PBEsol + Boltzmann transport with a constant relaxation time gives cesium [#229] (r2SCAN-relaxed structure) (remark: the same calculation in r2SCAN missed its lab check on Hall coefficients for a constant mean free path) an ordinary low-field Hall coefficient RH at 295 K (negative for electrons) of -6.98 ×10⁻¹⁰ m³/C.
r²SCAN + Boltzmann transport with a constant relaxation time gives Cu2Lu [#74] (r2SCAN-relaxed structure, a < b < c) (remark: this method missed its lab check on Hall coefficients for a constant mean free path) an ordinary RH at 295 K (H ∥ a, low-field limit, negative if electron-like) of -0.421 ×10⁻¹⁰ m³/C, a 295 K ordinary Hall coeff. (low field, B along b, − for electrons, + for holes) of 0.337 ×10⁻¹⁰ m³/C, a low-field ordinary Hall coefficient RH at 295 K for B ∥ c of 1.54 ×10⁻¹⁰ m³/C and a direction-averaged initial slope dρ_H/dB of the ordinary Hall resistivity at 295 K (negative if electron-like) of 0.486 ×10⁻¹⁰ m³/C.